First-principles data

Compound & Space group & Method & Theoretical smallest direct gap [eV] \\
\hline
hexagonal BaPdO$_{3}$ & P6$_{3}$/mmc & r²SCAN & 2.063 \\